Computed values

Q: What does r²SCAN+rVV10 give for As16S17 (space group P2)?
A: The ΔHf is -0.14 eV atom⁻¹.

Q: What does r²SCAN give for MgC4N2H4Cl2 (space group Cmmm)?
A: The ΔHf is -0.51 eV atom⁻¹.